DFT results

Q: What does SCAN give for KBiHf2O6 (Pmm2) (remark: doubtful)?
A: The harmonic mean of the directional hole effective masses is 1.711 m0.

Q: What does revPBE+D3(BJ) give for Ga2AlBAs4 (Pm)?
A: The harmonic mean of the directional hole effective masses is 0.122 m0.